DFT results

revPBE+D3 run on Be₂CdSe₄Zn (space group Cm, #8) finished: effective mass of electrons = 0.18 m₀